Calculated properties

Zr2CSi(100) slab (space group Pmn2_1), thickness t = 6.4 Å / r2SCAN meta-GGA / density of states within about 0.2 eV of the Fermi level: 0.397 states/eV per atom
intermetallic TiV2(10-10) slab (space group P6_3/mmc), thickness t = 13.0 Å / DFT (PBEsol) / density of states within about 0.2 eV of the Fermi level: 1.646 states/eV per atom